| Compound | Case | Theory | Remark | Result |
|---|---|---|---|---|
| amorphous InGaZnO4 | O atom (bonded to 2 In and 1 Ga; 2.97 Å from the defect) at interstitial H (charge -1; as H on metal; nearest metals Ga at 1.6 Å, Zn at 2.0 Å, Ga at 2.8 Å, In at 3.0 Å and Ga at 3.3 Å) | HSE06 on r2SCAN geometries | such values missed their lab check; a learned potential made the glass; usually not the lowest form at this charge; includes a lasting rearrangement of the glass | ¹⁷O QCC (C_Q) 6.07 MHz |
| α-cristobalite SiO2(101) with 4.9 single silanols per nm² | reaction O-GaMe2* + NH2 → O-GaMe(CH2)* + NH3 (hydrogen abstraction by a radical; following O-H* + GaMe3 → O-GaMe2* + CH4; the grafted Ga is bonded to one O and one OH of the surface), 1.63 nm² cell | RPBE//r2SCAN+rVV10 | not checked against measurements; no other adsorption site was searched | initial-state adsorption energy ΔE_ads (negative if energetically favourable) -0.24 eV |
| *SiH2N(C(CH3)(NCH3))(CH3) → *Me-amd + *SiH2 over Ru(10-15) | Me-amd: N,N'-dimethylacetamidinate | harmonic transition-state theory on r2SCAN+rVV10//rev-vdW-DF2 | the same calculation in rev-vdW-DF2 missed its lab check on barriers; further bonds break past the saddle | lg(k_fwd/s⁻¹) at 200 °C 11.5; lg(k_fwd/s⁻¹) at 300 °C 11.9; lg(k_fwd/s⁻¹) at 400 °C 12.2; log10 of the reverse rate constant in s⁻¹ at 300 °C, per site at unit coverages 7.6 |